First-principles data

Q: What does PBEsol+DMFT give for FeMoO4 (F-43m, no. 216)?
A: The largest long-lived d-shell local moment in the paramagnetic state is 3.753 Bohr magnetons and the largest equal-time local magnetic moment of any d shell is 3.796 Bohr magnetons.